According to DD-RSH-CAM with spin-orbit coupling, MgI2 (space group P-3m1) has a calculated band gap of 2.44 eV.
At the r2SCAN level, LiCuNb2S4 (space group R-3m) shows a formation energy of -1.20 eV per atom.
According to r2SCAN, orthorhombic ErFe4Ge2 (space group Pnnm, No. 58) (remark: 4f levels left out) has a calculated band gap of 0.00 eV.
At the r2SCAN level, a (001)-oriented surface of orthorhombic K2Zr11NbTe8 (space group Cmmm, No. 65) (same facet, different termination) shows a surface energy of 0.29 J/m².
According to r2SCAN+rVV10, tetragonal CsYbP (space group P4/nmm, No. 129) has a calculated band gap of 0.00 eV.
At the r2SCAN+rVV10 level, rhombohedral Ca2BiBr (space group R-3m, No. 166) shows a density of 4.76 g/cm³, an energy above competing phases of 85 meV/atom and a cohesive energy of 3.59 eV/atom.
At the r2SCAN level, Ni2In2Bi (space group P-3m1) shows a formation energy of -0.12 eV per atom.
According to our DFT code (PBE), ClV⁺ in 3C-SiC has a zero-phonon line of 1.050 eV, a Huang-Rhys factor S of 2.55 and a Stark dipole along z of -1.61 D.
At the VASP (PBEsol with hybrid band edges) level, a crystal of BAs with silicon doping of 10^17.45 per cm³, thermally annealed at 600 °C following 850 °C growth at anion share 0 under hydrogen at 10^−1 bar shows a log10 of the holes per cm³ of 17.36, an acceptor level of 0.0461 eV, a log10 of the compensating charge per cm³ of 12.4 and a supersaturation of -0.591 eV.
According to RPBE, the (10-10) surface of Pd6SiAs2 (space group P-62m) has an adsorption energy of H by RPBE of -0.06 eV, an adsorption energy of S by RPBE of -0.65 eV and an adsorption energy of H less that of S by RPBE of 0.59 eV.
According to r2SCAN+rVV10, α-quartz SiO2 (space group P3221) has a formation energy of -3.06 eV per atom. As measured, it has a formation enthalpy of -910.7 kJ/mol (c II, 298.15 K, crystalline form stable below 848 K).
According to r2SCAN, monoclinic NaEr(PO4)F (space group C2/m, No. 12) (remark: 4f moments left out) has a net magnetic moment of 0.00 μB per atom.